Simulation summary

1. Zr10ON10 (P3m1): r²SCAN rigidity modulus 111 GPa, elastic modulus (E) 278 GPa
2. dichromium nitride (Pbcn): r²SCAN rigidity modulus 127 GPa, elastic modulus (E) 300 GPa; vs measured: Cr2N (hexagonal, P-31m): Young's modulus = 313.8 GPa
3. K2SrTa2O7 (I4/mmm): r²SCAN rigidity modulus 61 GPa, elastic modulus (E) 155 GPa
4. Ag3MgAu6Al2O6 (Cm): r²SCAN rigidity modulus 45 GPa, elastic modulus (E) 122 GPa